Calculated properties

[DD-PBE0 on HSE06 geometries] magnesium monoxide (Fm-3m), platinum at the magnesium position (Pt_Mg), charge -1, spin 1/2, about D4h symmetry, nucleus: Pt with 6 O at 2.24 to 2.45 Å, part of the defect and with the most spin (remark: transition-metal guests' couplings missed their lab check; the orbital term is left out, and may be large): axial hyperfine parameter b for platinum-195 (defined by A∥ = a + 2b) = -291 MHz